Formula & Symmetry & Case & Functional & Workfunction [eV] \\
\hline
(112) orthorhombic B4 Nb3 Pt1 Ru1 surface & Pmmn, #59 & - & DFT-PBEsol & 4.64 \\
(001)-oriented Ta$_{7}$B$_{4}$C$_{6}$ surface & C2/m, monoclinic & - & DFT (r2SCAN) & 6.37 \\
(0001)-oriented Zr$_{3}$C$_{2}$As$_{2}$ surface & P6$_{3}$/mmc, hexagonal & - & DFT (r2SCAN) & 5.09 \\
Ni2Pd4Cu3In3 & P-1 & (02-1) surface, no spin & DFT (r2SCAN) & 4.64 \\